DFT results

With ωB97X-D3(BJ), we obtain for the reactant complex of the gas-phase abstraction Rh(EtCp)(CO)2 + NH2 → Rh(cyclo[C(CH2CH2)CHCHCHCH])(CO)2 + NH3 (in the doublet electronic state) a d(C–H) for the bond broken by the reaction of 1.10 Å, a Mayer bond order of the reaction's scissile C–H bond of 0.97, a r(N–H) for the bond made in the reaction of 2.67 Å and a Mayer bond order (MBO) of the N–H bond created during the reaction of 0.00.
Calculations on the transition state of the gas-phase abstraction Ti(N(CH3)2)2Cl2 + CH3 → Ti(CH3NCH2)(N(CH3)2)Cl2 + CH4 (on the doublet potential energy surface) with ωB97X-D3(BJ) yield a C-H distance (breaking bond) of 1.27 Å, an order of the breaking carbon-hydrogen bond from Mayer analysis of 0.60, a C···H separation in the nascent bond of 1.46 Å and a C–H Mayer bond order (forming bond) of 0.43.
Calculations on the transition state of the gas-phase abstraction Ru(CH3)Cp(CO)2 + CH3 → Ru(CH2)Cp(CO)2 + CH4 (on the doublet potential energy surface) with ωB97X-D3(BJ) yield a C-H distance (breaking bond) of 1.30 Å, an order of the breaking carbon-hydrogen bond from Mayer analysis of 0.56, a C···H separation in the nascent bond of 1.40 Å and a C–H Mayer bond order (forming bond) of 0.50.
Calculations on gas-phase abstraction from Ga(CH₃)₃ by atomic oxygen to form Ga(CH₂)(CH₃)₂ and OH with ωB97X-D3(BJ) yield a reacting C-H bond length in reactant 1 of 1.10 Å, a Mayer bond order of the first reactant's reacting carbon–hydrogen bond of 0.95, a first reactant's Hirshfeld charge on gallium of 0.52 e and a reaction-centre C charge in the first reactant by Hirshfeld partitioning of -0.29 e.
With ωB97X-D3(BJ), we obtain for the gas-phase abstraction Rh(MeCp)(chd) + H → Rh(cyclo[CH2CHCHCHCHCH])(MeCp) + H2 (chd: 1,3-cyclohexadiene) a reacting C-H bond length in reactant 1 of 1.11 Å, a Mayer bond order of the first reactant's reacting carbon–hydrogen bond of 0.94, a first reactant's Hirshfeld charge on rhodium of 0.33 e and a reaction-centre C charge in the first reactant by Hirshfeld partitioning of -0.08 e.
Calculations on the product complex of the gas-phase abstraction Ti(N(CH3)2)2Cl2 + OH → Ti(CH3NCH2)(N(CH3)2)Cl2 + H2O (doublet) with ωB97X-D3(BJ) yield a d(C–H) for the bond broken by the reaction of 5.39 Å, a Mayer bond order of the reaction's scissile C–H bond of 0.00, a r(O–H) for the bond made in the reaction of 0.97 Å and a Mayer bond order (MBO) of the O–H bond created during the reaction of 0.94.